When the aqueous [Ni(C6H4O2)(H2O)4] complex (octahedral, triplet, ligand bound by 2 phenolic O; ligand, in any protonation state: catecholate) is calculated with ωB97M-V/SMD//B3LYP-D4 with no outer waters (remark: a structure keeps a stray imaginary mode), the Wiberg bond order from Ni to the ligand's phenolic O is 0.24 and the Wiberg bond order from Ni to water is 0.14.